Calculated properties

Task: estimate the r²SCAN+rVV10 result for a full inhibitor layer of butanethiol (bound by BuSH → C4H9S* + H*, opening a bond of the surface) on dehydrated surface of amorphous SiO2 bearing strained, exposed Si centers and 1.4 free OH groups per square nanometer (inhibitor coverage 0.7 nm⁻² (molecules), 1.45 nm² cell) (remark: one more molecule would fit; one patch of a glass that a learned potential made; sensitive to the site; the slab has a lower form).
Answer: mean d_S-Si at the adsorbate-surface interface 2.10 Å, mean Bader (QTAIM) charge of a molecule's largest adsorbed fragment -0.68 e and shift in the slab cell's dipole moment on inhibitor coverage, relative to the uninhibited surface (positive end towards vacuum counted as positive) -0.03 e Å